Crystal & Functional & Remark & Result \\
\hline
Σ75 (7-51)[11-2] symmetric tilt grain boundary in rock-salt TiC & RPBE & not checked against measurements & interfacial energy of the grain boundary 2.076 J m⁻² \\
Σ5 (110)/(7-10)[001] asymmetric tilt grain boundary in fcc Al & r²SCAN & this method missed its lab check & specific grain boundary energy 0.696 J m⁻²; excess volume per area, ΔV/A 0.48 Å \\
the asymmetric 48.9° grain boundary (1 -4 0)/(-10 -2 7) (Σ51) in bcc W & RPBE & not checked against measurements & specific grain boundary energy 2.6 J m⁻² \\
Σ9 (221)[1-10] symmetric tilt grain boundary in bcc Nb & RPBE & the same calculation in r2SCAN missed its lab check & interfacial energy of the grain boundary 1.203 J m⁻² \\
the asymmetric 29° grain boundary (3 -1 0)/(-1 1 0) in δ-Ni2Si & r²SCAN & not checked against measurements; may depend on the cell's size & specific grain boundary energy 0.98 J m⁻² \\
Σ27 (115)[1-10] symmetric tilt grain boundary in rock-salt MgO & r²SCAN & not checked against measurements & interfacial energy of the grain boundary 2.255 J m⁻²; GB excess volume per unit area 1.39 Å \\
asymmetric 54.0° grain boundary (-2 -11 8)/(-4 -1 2) (Σ63) in fcc Cu & GGA-PBEsol & not checked against measurements & specific grain boundary energy 1.01 J m⁻² \\
the (112)[1-10] symmetric tilt grain boundary in C11b WSi2 & RPBE & not checked against measurements & interfacial energy of the grain boundary 1.518 J m⁻² \\